Calculated properties

monoclinic ZrO2 (P21/c), Mg on Zr's site next to N on O's site, charge 0, spin 1/2, on the O site with 3 Zr at a mean 2.09 Å, about C1 symmetry, nucleus: Zr with 7 O at 2.06 to 2.28 Å, 3.02 Å from the atom with the most spin; DD-PBE0 on HSE06 geometries (remark: the isotropic part lacks core polarization); ⁹¹Zr anisotropic hyperfine coupling constant b (A∥ = a + 2b) -2.74 MHz
HfZrO4 (Pc), Ta on Hf's site next to interstitial H, polar orthorhombic phase, Hf and Zr in alternate (001) planes, charge -1, spin 1/2, about C1 symmetry, nucleus: Zr with 7 O at 2.03 to 2.27 Å, 3.42 Å from the atom with the most spin; PBEsol on HSE06 geometries (remark: hardly checked against measurements for such a metal; the isotropic part lacks core polarization); ⁹¹Zr anisotropic hyperfine coupling constant b (A∥ = a + 2b) 0.57 MHz
ZrSiO4 (I41/amd), N on O's site next to N on O's site, charge -1, spin 1/2, about C1 symmetry, nucleus: Zr with 7 O at 2.12 to 2.35 Å and 1 N at 2.19 Å, 4.77 Å from the atom with the most spin; r2SCAN on HSE06 geometries (remark: this charge is never the stable one; the isotropic part lacks core polarization; in a test radical the isotropic part was over 25% off the all-electron value); ⁹¹Zr anisotropic hyperfine coupling constant b (A∥ = a + 2b) -2.33 MHz
monoclinic HfO₂, C_O–Zr_Hf center, charge -1, spin 1/2, on the O site with 4 Hf at a mean 2.20 Å, about C1 symmetry, nucleus: Zr with 6 O at 2.06 to 2.30 Å and 1 C at 2.18 Å, part of the defect, 2.18 Å from the atom with the most spin; DD-PBE0 on HSE06 geometries (remark: this charge is never the stable one; the isotropic part lacks core polarization); ⁹¹Zr anisotropic hyperfine coupling constant b (A∥ = a + 2b) -8.41 MHz